Calculated properties

Task: estimate the HSEsol result for a Zn substitutional on Ga (5-fold site) in Ga3AuPd4Sr2 [P-4m2, tetragonal] (doped with 16.7% zinc).
Answer: near-Fermi-level density of states (DOS, window half-width ≈ 0.4 eV) 0.367 states/eV per atom

Q: What does PBEsol give for ThGe [Fm-3m, cubic]?
A: The near-Fermi-level density of states (DOS, window half-width ≈ 0.4 eV) is 0.396 states/eV per atom.

Task: estimate the LDA result for neutral antisite P on the Fe sublattice in IrFeCaP2 [I-4m2, tetragonal] (25-site supercell).
Answer: near-Fermi-level density of states (DOS, window half-width ≈ 0.4 eV) 0.508 states/eV per atom

Q: What does r²SCAN-L give for ZnCo2Hf2 [Immm, orthorhombic]?
A: The near-Fermi-level density of states (DOS, window half-width ≈ 0.4 eV) is 0.832 states/eV per atom.

Task: estimate the SOGGA result for a neutral C vacancy (site 2 of 3) in Zr7C3N4 [Cm, monoclinic] (42-site supercell).
Answer: near-Fermi-level density of states (DOS, window half-width ≈ 0.4 eV) 0.271 states/eV per atom

Task: estimate the v2-sregTM result for YCaC4 [P4/nmm, tetragonal].
Answer: near-Fermi-level density of states (DOS, window half-width ≈ 0.4 eV) 0.188 states/eV per atom

Q: What does HISS give for a neutral S vacancy (site 5 of 10) in TaZrHf3S10 [P3m1, trigonal] (45-site supercell)?
A: The near-Fermi-level density of states (DOS, window half-width ≈ 0.4 eV) is 0.272 states/eV per atom.

Task: estimate the PBEsol result for a Pb substitutional on Ga in Sn3GaLa4 [Pmm2, orthorhombic] (substitution level 1/4).
Answer: near-Fermi-level density of states (DOS, window half-width ≈ 0.4 eV) 0.837 states/eV per atom

Q: What does SG4 give for the neutral Cu self-interstitial in In6Cu3Co [P3m1, trigonal] (30-site supercell)?
A: The near-Fermi-level density of states (DOS, window half-width ≈ 0.4 eV) is 0.336 states/eV per atom.

Q: What does HSE12s+SOC give for a neutral Si vacancy (next to 5 Si, 3 Ti and 2 W) in WTi3Si8 [C222, orthorhombic] (24-site supercell)?
A: The near-Fermi-level density of states (DOS, window half-width ≈ 0.4 eV) is 0.319 states/eV per atom.

Task: estimate the r2SCAN result for a neutral Al vacancy (next to 10 Al and 4 Cr) in CrAl2 [Cmcm] (48-atom cell).
Answer: near-Fermi-level density of states (DOS, window half-width ≈ 0.4 eV) 0.327 states/eV per atom, spin polarisation near the Fermi level -0.44 %, net spin magnetisation per cell 0.171 Bohr magnetons and maximum local spin moment 2.594 Bohr magnetons

Q: What does r²SCAN+D4 give for Cu2Au10Ca [P-1, triclinic]?
A: The near-Fermi-level density of states (DOS, window half-width ≈ 0.4 eV) is 0.263 states/eV per atom.

Q: What does HSE06 give for an In substitutional on Al in Al4CuPd2 [P4/mmm, tetragonal] (substitution level 1/16)?
A: The near-Fermi-level density of states (DOS, window half-width ≈ 0.4 eV) is 0.259 states/eV per atom.

Task: estimate the HSE06 result for a Ni substitutional on Cu in Sn4InCu2Au [P-3m1, trigonal] (substitution level 1/8).
Answer: near-Fermi-level density of states (DOS, window half-width ≈ 0.4 eV) 0.371 states/eV per atom

Task: estimate the r2SCAN result for a neutral Cr-on-Si antisite in Cr5MnSi2 [P-4m2] (32-atom cell).
Answer: near-Fermi-level density of states (DOS, window half-width ≈ 0.4 eV) 0.785 states/eV per atom

Q: What does MS-PBEl give for Ge substituting for Sb (site 2 of 3) in Al2AsSb [Cm] (1 in 8)?
A: The near-Fermi-level density of states (DOS, window half-width ≈ 0.4 eV) is 0.309 states/eV per atom.

Q: What does WC give for the neutral In self-interstitial in In4Au3Sb2 [P3m1, trigonal] (36-site supercell)?
A: The near-Fermi-level density of states (DOS, window half-width ≈ 0.4 eV) is 0.345 states/eV per atom.

Task: estimate the r²SCAN+SOC result for neutral antisite Cu on the Zr sublattice (next to 3 C) in CuZr4C2 [Cmcm, orthorhombic] (28-site supercell).
Answer: near-Fermi-level density of states (DOS, window half-width ≈ 0.4 eV) 0.605 states/eV per atom

Task: estimate the LDA result for a neutral In vacancy in In2AgMnSe4 [I-42m, tetragonal] (32-site supercell).
Answer: near-Fermi-level density of states (DOS, window half-width ≈ 0.4 eV) 0.177 states/eV per atom, spin polarisation near the Fermi level -39.91 %, net spin magnetisation per cell 19.34 Bohr magnetons and maximum local spin moment 4.330 Bohr magnetons

Q: What does SG4 give for a Pb substitutional on In (12-fold site) in In5ZnCa [P4/mmm, tetragonal] (substitution level 1/20)?
A: The near-Fermi-level density of states (DOS, window half-width ≈ 0.4 eV) is 0.414 states/eV per atom.

Task: estimate the TM result for a Cu substitutional on Ni in Al2NiW [Fm-3m, cubic] (substitution level 1/8).
Answer: near-Fermi-level density of states (DOS, window half-width ≈ 0.4 eV) 0.763 states/eV per atom

Task: estimate the optB88-vdW result for Sr8BiSb5 [I-4].
Answer: near-Fermi-level density of states (DOS, window half-width ≈ 0.4 eV) 0.760 states/eV per atom

Task: estimate the r2SCAN result for a neutral Au vacancy (site 3 of 5) in AlAu14Mg [P4/mmm, tetragonal] (32-site supercell).
Answer: near-Fermi-level density of states (DOS, window half-width ≈ 0.4 eV) 0.294 states/eV per atom

Task: estimate the LDA result for WC-type ruthenium monoboride.
Answer: near-Fermi-level density of states (DOS, window half-width ≈ 0.4 eV) 0.306 states/eV per atom